DFT results

C (Fd-3m), interstitial Ti, neutral / r2SCAN + T-matrix and Boltzmann transport (remark: this method missed its lab check; rough, as it's largely extrapolated to long waves) / κL at 300 K with 1 × 10²¹ defects/cm³ 168 W m-1 K-1
4H-SiC (P63mc), interstitial H, 4H polytype, charge -1, no free-carrier scattering, 1e20 defects/cm³, averaged over directions / PBEsol (partly with r2SCAN force constants) + T-matrix and Boltzmann transport (remark: the same calculation in r2SCAN missed its lab check on dopants that give free carriers; the defect's scattering is probably a little low) / κL (300 K, massless defect, IFC perturbation only) 274 W m-1 K-1